Computed values

formula  symmetry  functional  result  experiment
Sr3La4O9  Cc  r2SCAN+U, at the ground state's structure  estimated depth of the Ce³⁺ 5d level below the conduction band edge 0.49 eV  -
Zr8Pd3Ag intermetallic  P4/mmm  DFT-r2SCAN  mean atomic volume 20.4 Å³ per atom  -
Fe7Si4O16  P-1  r2SCAN+U  theoretical density 4.21 g/cm3; E_compound − E_competing phases 43 meV atom⁻¹; total DOS at the Fermi energy 0.31 per eV per atom  -
Ni2In-type MnNiGa(10-13) surface  -  DFT-r2SCAN  surface energy γ 1.61 J/m²  -
Ca2Pd4Al3 intermetallic  Cmce  DFT-r2SCAN  r2SCAN resistivity of a square wire of width 8 nm at 300 K 43.3 μΩ-cm  -
copper gallium aluminum sulfide (Cu2GaAlS4)  I-4  DFT-HSE06  formation energy per atom -0.86 eV atom⁻¹  -
aluminum chromium sulfide (AlCr2S4)  Fd-3m  DFT-r2SCAN  shear elastic modulus 37 GPa; E-modulus 97 GPa  -
N-phase sodium metaniobate  -  DFT-r2SCAN  theoretical density 4.55 g/cm3; E_compound − E_competing phases -51 meV atom⁻¹; atomization energy per atom 5.94 eV atom⁻¹  NaNbO3 (natroniobite): density = 4.4 g/cm³ (natural mineral, specific gravity)
Cu3PSe3S  Cm  r2SCAN+rVV10  formation energy per atom -0.23 eV atom⁻¹  -
Rb2CeMnO4  P2/m  r2SCAN+U  max. atomic moment 4.31 Bohr magnetons; magnetization 0.00 T; energy of the lowest non-ferromagnetic order relative to the ferromagnetic state -1 meV per magnetic atom  -
Sc4SbTe3  R-3m  r2SCAN+rVV10  bulk modulus 69 GPa  -
neodymium nickel phosphide (NdNiP2)  I-4m2  DFT-r2SCAN  formation energy per atom -1.11 eV atom⁻¹  -